DFT results

amorphous InGaZnO4 of low density (5.24 g/cm³), In atom (bonded to 5 O; 3.28 Å from the defect) at an O vacancy (charge 0; the missing O was bonded to 1 In, 1 Ga and 1 Zn; nearest metals Ga at 1.5 Å, Zn at 1.7 Å, In at 2.3 Å, Zn at 3.0 Å and Zn at 3.2 Å); r2SCAN (remark: such values missed their lab check, which had only other elements; a learned potential made the glass; the structure isn't a minimum in HSE06); ¹¹⁵In quadrupole coupling C_Q (eQV_zz/h) -148 MHz; quadrupolar asymmetry parameter ηQ 0.64